DFT results

r2SCAN predicts that the 12 non-hydroxyl O atoms (those within 4 Å of the defect) at interstitial H (charge -1; as a hydroxyl; nearest metals Zn at 2.5 Å, In at 2.6 Å, In at 2.6 Å, Zn at 2.9 Å and Ga at 3.0 Å) in amorphous In-Ga-Zn oxide (In:Ga:Zn = 2:2:1) (remark: not checked against measurements; a learned potential made the glass; metals trap two of the electrons, and in HSE06 such forms are almost never as stable as charge +1; includes a lasting rearrangement of the glass; without the cell's charged background, about 0.2 eV higher per unit of positive charge) has a mean initial-state O 1s binding-energy shift (relative to the same atoms without the defect) of -0.08 eV.
r2SCAN predicts that the 13 non-hydroxyl O atoms (those within 4 Å of the defect) at interstitial H (charge -1; as a hydroxyl; nearest metals Ga at 2.4 Å, Ga at 2.5 Å, Zn at 2.8 Å, Ga at 2.9 Å and Ga at 3.1 Å) in InGaZnO4 in the amorphous state (remark: not checked against measurements; a learned potential made the glass; metals trap two of the electrons, and in HSE06 such forms are almost never as stable as charge +1; without the cell's charged background, about 0.2 eV higher per unit of positive charge) has a mean initial-state O 1s binding-energy shift (relative to the same atoms without the defect) of -0.05 eV.